formula & system & functional & remark & result \\
\hline
amorphous In-Ga-Zn oxide (In:Ga:Zn = 1:2:1) & O atom (bonded to 1 In, 1 Ga and 2 Zn at 1.88 to 2.35 Å), defect-free, quenched sample 3 & LAK on r2SCAN geometries & such values missed their lab check; a learned potential made the glass & ¹⁷O QCC (C_Q) 1.55 MHz \\
amorphous HfO2 with 6.7 OH per nm² & reaction O-H* + Hf(MeCp)2Me2 → O-Hf(MeCp)Me2* + MeCpH (Hf(MeCp)2Me2 = dimethylbis(methylcyclopentadienyl)hafnium) at a full inhibitor layer of butanethiol (bound by BuSH + OH* → C4H9S* + H2O; 3.3 per nm²), less one molecule per cell,, 1.19 nm² cell & r2SCAN+rVV10 & an unconfirmed saddle; one patch of a glass that a learned potential made & partial charge of the reacting O atom at the transition state from Bader analysis -1.28 e; partial charge of the reacting H atom at the transition state from Bader analysis 0.41 e; partial charge of the reacting Hf atom at the transition state from Bader analysis 2.32 e; partial charge of the reacting C atom at the transition state from Bader analysis -0.19 e \\